rutile TiO2 with 1 La for Ti and 1 P for Ti in 16 formula units, lowest arrangement found, stress-free, space group P1, the ideal rutile cell's axes a ≤ b by PBEsol on r2SCAN+rVV10 geometries (remark: not checked against measurements; the rutile cell is partly reconstructed; the rutile cell can't hold a distortion that may lower it) -> average Born effective charge of La along the a axis 4.01 e, avg. La Born effective charge (BEC, bb component) 4.25 e, mean Z*cc(La) 5.41 e, average Born effective charge of O along the a axis -2.70 e, avg. O Born effective charge (BEC, bb component) -2.76 e, mean Z*cc(O) -3.19 e